Computed values

With r2SCAN on r2SCAN+rVV10 geometries, we obtain for an O atom (bonded to 2 H, and to Ir of the surface) of intact adsorbed H2O on pristine Ir(111) (θ = 0.98 nm⁻²) a ground-state Bader charge of O of -1.22 e, a Bader charge of O with the core hole (hole charge included) of -0.96 e and an adsorbate Bader electron gain in the core-hole state (overstates charge transfer) of 0.46.
With r2SCAN with HSE06 band edges, we obtain for the point defect Ag_{La} in A-type lanthanum oxide (remark: less sure for a partly filled d or f shell; r2SCAN misplaces the host's 4f levels; the host's gap may be too narrow) a (2+/0) level relative to the valence band maximum of 1.19 eV, a (2+/0) level's depth below the conduction band minimum of 4.09 eV, a (0/2−) level relative to the valence band maximum of 1.78 eV, a (0/2−) level's depth below the conduction band minimum of 3.50 eV, a (2−/4−) level relative to the valence band maximum of 4.93 eV and a (2−/4−) level's depth below the conduction band minimum of 0.35 eV.